With r²SCAN+rVV10, we obtain for the magnesium indium telluride Mg2In2Te5 [P-3m1, no. 164] a bulk modulus of 30 GPa.

With r2SCAN, we obtain for the sodium bismuth oxide Na2Bi4O7 [C2/c, no. 15] an enthalpy of formation of -1.40 eV/atom.

Calculations on the lithium scandium fluoride Li4ScF7 [F-43m, no. 216] with diffusion Monte Carlo on cohesion (with LDA's fixed nodes) yield a diffusion Monte Carlo cohesive energy of 4.935 eV/atom.

Calculations on the thallium iron oxide TlFeO3 [Pnma, no. 62] with r²SCAN+U yield a spontaneous weak-ferromagnetic magnetisation μ_0M of 9.6 mT.

Calculations on K2SiP2 [Ibam, no. 72] with LAK yield a mass per unit volume of 2.07 g/cm³ and a decomposition energy (negative if stable) of -110 meV atom⁻¹.

With r2SCAN, we obtain for intermetallic CuBe4Al [F-43m, no. 216] a mass per unit volume of 3.70 g/cm³, a decomposition energy (negative if stable) of 6 meV atom⁻¹, a cohesion energy of 3.87 eV/atom and a density of states at the Fermi level of 0.12 per eV per atom.

Calculations on FeTaO4 [I41md] with r²SCAN+U yield a mass per unit volume of 7.47 g/cm³ and a decomposition energy (negative if stable) of 19 meV atom⁻¹.

With a fit to the RPA's screening (on r²SCAN's bands), we obtain for In2Te2Se [Cc, no. 9] an inverse range of the dielectric screening of 1.14 Å⁻¹.